First-principles data

[DFT-r2SCAN] Zr₂AuAl (space group I4/mmm): DOS near EF (about ±0.2 eV) = 0.914 states/eV per atom, average vF = 4.115 10⁵ m/s
[v2-sregTM] NbCuAl (space group Imma): DOS near EF (about ±0.2 eV) = 0.520 states/eV per atom
[DFT-HSE06] PdPbI₆ (space group R-3m): DOS near EF (about ±0.2 eV) = 0.162 states/eV per atom
[r2SCAN+SOC] Mg4La2PtAg (space group Amm2): DOS near EF (about ±0.2 eV) = 0.522 states/eV per atom
[DFT (LDA)] ReFe2Si3 (space group Cmmm), on the lattice of MnFe2Si3: DOS near EF (about ±0.2 eV) = 0.945 states/eV per atom, largest on-site spin moment = 0.000 μ_B
[DFT-HSE06] TiCr5Al2 (space group P-4m2), on the lattice of TiCr5Ga2: DOS near EF (about ±0.2 eV) = 0.362 states/eV per atom
[DFT-r2SCAN] Au₂In₃Sb₂ (space group Fmm2) (remark: doubtful: it relaxed to a cell whose proportions differ from the given one's by over 8%): DOS near EF (about ±0.2 eV) = 0.396 states/eV per atom
[DFT-PBEsol] tungsten dioxide (WO₂) (space group Fm-3m): DOS near EF (about ±0.2 eV) = 1.419 states/eV per atom, average vF = 2.094 10⁵ m/s, VRH shear modulus G = 45.57 GPa, E_Hill = 130.7 GPa, second-order elastic constant C11 = 351.4 GPa, second-order elastic constant C12 = 316.1 GPa
[DFT (LDA)] Ni₃Te₄ (space group C2/m): DOS near EF (about ±0.2 eV) = 0.583 states/eV per atom
[TPSS] NiAs-type aluminum arsenide, under uniaxial strain of -2% in the [0001] direction: DOS near EF (about ±0.2 eV) = 0.166 states/eV per atom, average vF = 7.120 10⁵ m/s, elastic strain energy = 2.162 meV/atom, applied uniaxial stress (σ > 0 for tension) = -2.067 GPa
[mBEEF] CuTiNS (space group R-3m): DOS near EF (about ±0.2 eV) = 0.120 states/eV per atom
[DFT-HSE06] V₃Ru₄Zn (space group R-3m): DOS near EF (about ±0.2 eV) = 0.577 states/eV per atom
[DFT-PBEsol] TiPt₂Al₄ (space group R-3m), biaxially strained by +0.75% in the (11-20) plane: DOS near EF (about ±0.2 eV) = 0.573 states/eV per atom, spin polarization near the Fermi level = 54.31 %, largest on-site spin moment = 0.491 μ_B, elastic strain energy = 1.321 meV/atom, direction-averaged in-plane stress σip (positive for tension) = 1.925 GPa
[DFT-HSE06] Y₂AgCd (space group P4/mmm), biaxially strained by +3.6% in the (001) plane: DOS near EF (about ±0.2 eV) = 0.538 states/eV per atom, average vF = 6.272 10⁵ m/s
[optB86b-vdW] NbTiMoS₆ (space group P3m1), biaxially strained by +1% in the (0001) plane (remark: doubtful: the average over energy may be far from the value at the Fermi level itself, and can even change the other way): DOS near EF (about ±0.2 eV) = 0.504 states/eV per atom
[DFT-PBEsol] IrCo₃Ag (space group R3m) (remark: doubtful): DOS near EF (about ±0.2 eV) = 1.227 states/eV per atom
[DFT-HSE06] Hg₂ZnTe₃ (space group Immm): DOS near EF (about ±0.2 eV) = 0.458 states/eV per atom
[OFR2] Sc₂TiO (space group P6₃/mmc): DOS near EF (about ±0.2 eV) = 0.823 states/eV per atom
[DFT-HSE06] PdCo₃GeSi₃ (space group R3), pressurized to 10 GPa: DOS near EF (about ±0.2 eV) = 0.291 states/eV per atom
[LAK] Rb₃OsS₄ (space group I4/mmm): DOS near EF (about ±0.2 eV) = 0.599 states/eV per atom, spin polarization near the Fermi level = 35.17 %, largest on-site spin moment = 1.195 μ_B
[optB86b-vdW] Ta₄Re (space group I4/m): DOS near EF (about ±0.2 eV) = 0.810 states/eV per atom
[PBEsol+D3] LaAgIn₂Al (space group I-4m2): DOS near EF (about ±0.2 eV) = 0.247 states/eV per atom
[mTASK] ZrNbI₆ (space group P-31m), with the lattice vectors of ZrVI₆ (remark: doubtful: a missing or small moment may come from starting with too little spin, or none): DOS near EF (about ±0.2 eV) = 1.165 states/eV per atom
[DFT-r2SCAN] Ag₂In₂GaSn₃ (space group C222), biaxially strained by +2% in the (100) plane (remark: doubtful): DOS near EF (about ±0.2 eV) = 0.324 states/eV per atom
[MS1] Y₈ON (space group C2), biaxially strained by -1.5% in the (010) plane: DOS near EF (about ±0.2 eV) = 1.268 states/eV per atom
[rev-vdW-DF2] 1T-NbSe2 (space group P-3m1), +3% shear strain between [0001] and [11-20]: DOS near EF (about ±0.2 eV) = 0.581 states/eV per atom, average vF = 4.803 10⁵ m/s, elastic strain energy = 1.204 meV/atom, shear stress σs = 0.596 GPa
[DFT-r2SCAN] NbPdNi₂Si₄ (space group Pm), with the lattice vectors of HfPdNi₂Si₄: DOS near EF (about ±0.2 eV) = 0.361 states/eV per atom
[optB88-vdW] C54 TiGe2 (space group Fddd), +3% uniaxial strain along [010], other dimensions held: DOS near EF (about ±0.2 eV) = 0.387 states/eV per atom
[DFT-PBEsol] Hf₂RePt (space group P4/mmm): DOS near EF (about ±0.2 eV) = 0.491 states/eV per atom, average vF = 5.014 10⁵ m/s, isotropic Poisson ratio (VRH) = 0.326, longitudinal wave velocity of the polycrystalline aggregate = 4.271 km/s, shear sound speed (polycrystalline) = 2.172 km/s, Debye temperature derived from elastic moduli = 279.9 K
[r2SCAN+SOC] BaAu2 (space group P6/mmm): DOS near EF (about ±0.2 eV) = 0.338 states/eV per atom
[TPSS] YMn₂O₆ (space group P-31m): DOS near EF (about ±0.2 eV) = 0.533 states/eV per atom, spin polarization near the Fermi level = 100 %, largest on-site spin moment = 2.403 μ_B
[rev-vdW-DF2] Ni₃Cu₃Sn₂ (space group Pmmm): DOS near EF (about ±0.2 eV) = 0.528 states/eV per atom